{"compound": "hexagonal ditungsten trinitride", "method": "r²SCAN", "theoretical density [g cm⁻³]": 11.80, "atomisation energy per atom [eV per atom]": 6.25, "DOS at the Fermi level [per eV per atom]": 0.371}
{"compound": "NbO4W", "space_group": "I4_1md", "method": "r²SCAN+U", "G [GPa]": 78, "E-modulus [GPa]": 210}
{"compound": "Sr3YScAs4", "space_group": "Pnma", "method": "r²SCAN", "magnetic moment [Bohr magnetons per atom]": 0.00}
{"compound": "GaSbSeSi", "space_group": "R3m", "system": "scheme: MBD-FI, parts: layers", "method": "HSE06+TS (on r²SCAN+rVV10's structures)", "E_exf (HSE06+TS) [meV Å⁻²]": 19.6}
{"compound": "BS3SbSe", "space_group": "P2_1/c", "method": "r²SCAN+rVV10", "theoretical density [g cm⁻³]": 3.34, "signed distance to the hull of all other phases (positive above) [meV per atom]": 71, "atomisation energy per atom [eV per atom]": 3.79}
{"compound": "MnNiSc6", "space_group": "Pnma", "method": "r²SCAN", "theoretical density [g cm⁻³]": 3.73, "signed distance to the hull of all other phases (positive above) [meV per atom]": 59, "atomisation energy per atom [eV per atom]": 4.10, "DOS at the Fermi level [per eV per atom]": 1.17}
{"compound": "(110)-oriented CaMgO6Re2 surface", "space_group": "Pmc2_1", "method": "r²SCAN", "valence band maximum below the vacuum level [eV]": 4.33}
{"compound": "(102)-oriented Co2SiZn surface", "space_group": "P4/mmm", "method": "r²SCAN", "vacuum work function [eV]": 5.01}
{"compound": "NbPdS3", "space_group": "Pm", "system": "non-spin-polarized", "method": "r²SCAN+rVV10", "E_f [eV per atom]": -0.90}
{"compound": "AgAlO6Ti2", "space_group": "C2/m", "method": "a learned potential, on a structure that the potential relaxed and DFT didn't", "equilibrium volume V0 from ML force field relaxation only (no DFT relaxation) [Å^3/atom]": 10.74, "ΔEf with both energy and relaxation from an ML potential instead of DFT [eV per atom]": -2.841, "MLIP energy above competing phases (MLIP-relaxed structure, no DFT relaxation) [meV per atom]": 23}
{"compound": "HfSn3Ta2", "space_group": "Fmmm", "method": "r²SCAN", "cell volume per atom [Å^3/atom]": 21.0}
{"compound": "Mn2TiTcO6", "space_group": "Pc", "system": "(11-2) surface", "method": "r²SCAN+U", "surface energy per unit area [J/m²]": 1.43}
{"compound": "AuBiRb2", "space_group": "Cmcm", "method": "r²SCAN+rVV10", "G [GPa]": 6, "E-modulus [GPa]": 16}
{"compound": "AgTa2Te6Y", "space_group": "P3", "method": "r²SCAN+rVV10", "cell volume per atom [Å^3/atom]": 28.8}
{"compound": "aluminum orthoborate (AlBO3)", "space_group": "C2/c", "method": "AFQMC on cohesion (with the RPA's size correction)", "atomisation energy per atom calculated with AFQMC [eV per atom]": 6.53, "relative correlation contribution to the cohesive energy [%]": 28}
{"compound": "ferric oxyhydroxide (FeO(OH))", "space_group": "R3m", "method": "r²SCAN+U+rVV10", "theoretical density [g cm⁻³]": 3.98, "signed distance to the hull of all other phases (positive above) [meV per atom]": 57, "experimental value": "FeO(OH) (orthorhombic): density 4.28 g/cm³"}
{"compound": "IrMn2", "space_group": "I4/mmm", "method": "r²SCAN", "magnetic moment [Bohr magnetons per atom]": 0.00}
{"compound": "Ag2Rb8S8W", "space_group": "C2", "method": "r²SCAN", "cell volume per atom [Å^3/atom]": 36.2}
{"compound": "ZnAl2S4", "space_group": "Fd-3m", "method": "r²SCAN", "theoretical density [g cm⁻³]": 3.27, "signed distance to the hull of all other phases (positive above) [meV per atom]": -27, "atomisation energy per atom [eV per atom]": 4.13, "experimental value": "density 3.3 g/cm³ (spinel, experimental density)"}
{"compound": "MgZnSnSiAs4", "space_group": "I-4", "method": "r²SCAN+rVV10", "bulk modulus [GPa]": 65}
{"compound": "B20 MnSi", "space_group": "P213", "system": "(210) surface", "method": "PBEsol", "surface energy per unit area [J/m²]": 2.60}
{"compound": "Al9Fe2", "space_group": "P2_1/c", "method": "r²SCAN", "bulk modulus [GPa]": 102}
{"compound": "B6Co2F3NO12", "space_group": "P3", "method": "r²SCAN+U+rVV10", "theoretical density [g cm⁻³]": 3.12, "signed distance to the hull of all other phases (positive above) [meV per atom]": 24}
{"compound": "aluminum nitride (AlN)", "method": "HSE06", "calculated Eg^dir [eV]": 5.60, "experimental value": "band gap 6.2 eV (wurtzite, 298 K)"}